Computed values

ruthenium aluminide in Pm-3m, No. 221, Fe_Al; DFT (PBEsol) (remark: not checked against measurements); formation energy relative to that of Fe's most stable site (extreme Ru-rich limit, where a native defect costs no energy): 0.00 eV; formation energy relative to that of Fe's most stable site (extreme Al-rich limit, where a native defect costs no energy): 0.84 eV; formation energy relative to that of Fe's most stable site (chemical potentials midway between their two extremes): 0.00 eV
single nitrogen atom substituted into the rhodium lattice 4.3 Å beneath the (111) face, nitrogen relaxes away from the ideal site; r2SCAN+rVV10 on rescaled rev-vdW-DF2 geometries (remark: the same calculation in rev-vdW-DF2 missed its lab check on pure metals; the slab may have a lower magnetic state); substitution energy (N taken from gaseous NH3 minus 3/2 H2, Rh returned to solid Rh): 3.90 eV
decomposition of chemisorbed or physisorbed AlCl2I to surface-bound AlClI and Cl on Al/Ni-terminated NiAl(110); r2SCAN+rVV10//rev-vdW-DF2 (remark: the same calculation in rev-vdW-DF2 missed its lab check); energy of the transition state relative to the gas-phase reactant: -1.49 eV
short-circuited Ir(110)/wurtzite Al0.67Sc0.33N(0001)/Ir(110) capacitor, sharp-interface monodomain model, 8 cation planes, ordered supercell with zigzag minority-cation chains, Ir (fcc, Fm-3m) strained to the film's in-plane cell; r2SCAN+rVV10 (remark: the same calculation in HSE06 missed its lab check); electron barrier (interface that the polarization points away from): 1.82 eV; electron barrier (interface that the polarization points toward): 1.17 eV; hole barrier (interface that the polarization points away from): 1.32 eV; hole barrier (interface that the polarization points toward): 1.97 eV
transition state of the gas-phase reaction HN(CH3)2 + SiCl(OSiH3)3 → HCl + Si(OSiH3)3(N(CH3)2), singlet path, step 2 of 2; second reactant: a molecular model of a chloride; surface modeled: silica; ωB97X-D3(BJ); Si-N distance (bond that the reaction forms): 1.75 Å; Si-N Mayer bond order (bond that the reaction forms): 1.04
loss of H⁺ from [InF(H2O)5]²⁺ to form [InF(OH)(H2O)4]⁺ in aqueous solution; PBE0-D3(BJ)/SMD//B3LYP-D4 with 12 explicit outer waters (remark: the same calculation in ωB97M-V/SMD missed its lab check; the method's mean absolute error on like measurements is 2.2 log units); pKa at 25 °C: 3.2
t-phase Hf0.5Zr0.5O2 (space group P42/nmc), zero pressure, one Hf16Zr16O64 SQS; DFT (PBEsol) (remark: the same calculation in r2SCAN+rVV10 missed its lab check); energy relative to the polar Pca21 phase: 50.5 meV per formula unit
diamond cubic Si in Fd-3m, vacancy of Si next to interstitial O, charge -1, spin 1/2, about C2v symmetry, nucleus: Si with 4 Si at 2.35 to 2.36 Å, 3.94 Å from the atom with the most spin, mean of 4 alike; PBEsol on HSE06 geometries; net spin on the atom (in its Voronoi cell): 0.017 electrons